{"formula": "NaLuO2", "sg": "#194", "case": "under an applied pressure of 4 GPa", "xc": "HSE06+BSE", "refractive index at 589 nm including excitonic effects": 1.997}